Simulation summary

a-InGaZnO$_4$ (low density, 5.53 g/cc), O atom (neighbours Ga at 1.86 Å (which has 4 O), Ga at 1.88 Å (4 O), In at 2.13 Å (5 O)), defect-free, quenched sample 4, 1 eV broadening, energy scale calibrated to ZnO's measured peak | r²SCAN with half a core hole (remark: not checked against measurements; a learned potential made the glass) | O K-edge absorption cross section at the 1st of 2 peaks 1.49 Mb | peak absorption cross section at the oxygen K edge (2nd peak out of 2) 0.40 Mb